α-Al2O3(0001) surface without adsorbates, band of the C-H stretch of CH3 bonded to Si (the higher in wavenumber of 2 such; one mode per cell) at the reacting site after the step SiMe3Cl → SiMe3* + Cl*, 1.4 nm² cell / r2SCAN+rVV10 (remark: not checked against measurements; other bonds also changed, which the equation doesn't show; the product may have lower forms) / infrared intensity per cell for polarization perpendicular to the surface: 2.3 km/mol
O dangling bond (backed by one Si) with added H near the interface of SiO2 on Si(111), 4.2 Å into the amorphous SiO2 from interface 1 / HISS (remark: one site in one model; the defect moves or rebonds away from this site; its rebonding leaves an atom further out short of a bond; a lower structure may be missing; the same calculation in HSE06 missed its lab check) / reaction energy ΔE for passivation with a reservoir of H2 molecules (Fermi level in the middle of the silicon band gap, negative when exothermic): -0.44 eV